Crystal & Symmetry & Case & Theory & Remark & Resonance frequency for phonon scattering [THz] \\
\hline
4H-silicon carbide & - & copper replacing silicon, 4H polytype, hexagonal (h) Si site, neutral, 3 unpaired electrons & r2SCAN + T-matrix & not checked against measurements; leaves out scattering by the defect's spin or reorientation & 5.2 \\
aluminum nitride (AlN) & - & scandium replacing aluminum, neutral & PBEsol (partly with r2SCAN force constants) + T-matrix & not checked against measurements & 5.0 \\
silicon (Si) & - & cobalt on a lattice site, charge +1 & PBEsol (partly with r2SCAN force constants) + T-matrix & not checked against measurements; from a small supercell, whose images affect the defect strongly; sensitive to a small gap between the defect's levels & 2.8 \\
C & Fd-3m & K on C's site, charge +1, 2 unpaired electrons & HSE06 (partly with r2SCAN force constants) + T-matrix & not checked against measurements; leaves out scattering by the defect's spin or reorientation; from a small supercell, whose images affect the defect strongly; rough, as it relaxed to another structure than r2SCAN's; that move may be an artifact of one k-point & 6.4 \\